{"formula": "Re6 on θ-TaN(0001) terminated by a full NH layer in place of the next N", "case": "minimum-energy configuration found, non-reacted with the surface", "xc": "RPBE", "remark": "the same calculation in r2SCAN+rVV10 missed its lab check; a lower flat form between the capping groups may have been missed; rests on an intact structure that is metastable against reacting with the surface; an idealized termination", "island binding energy per atom with respect to well-separated adatoms (> 0 if bound) [eV]": 1.87, "formation energy per metal atom (reference: bulk metal) [eV]": 2.90, "cluster binding energy per atom with respect to atoms in vacuum (> 0 if bound) [eV]": 4.15, "splitting energy into 4-atom + 2-atom adsorbed clusters [eV]": 3.49, "splitting energy into 3-atom + 3-atom adsorbed clusters [eV]": 2.16}
{"formula": "outdiffusion of atomic nitrogen at the cobalt/silicon-terminated CoSi(100) surface", "case": "1.3 N/nm², most stable site at 2.15–4.3 Å depth → most stable site at depth ≤ 2.15 Å", "xc": "r²SCAN+rVV10 on rescaled rev-vdW-DF2 geometries", "remark": "not checked against measurements; the slab may have a lower magnetic state; a lower route may have been missed", "overall activation energy (no ZPE) [eV]": 1.13}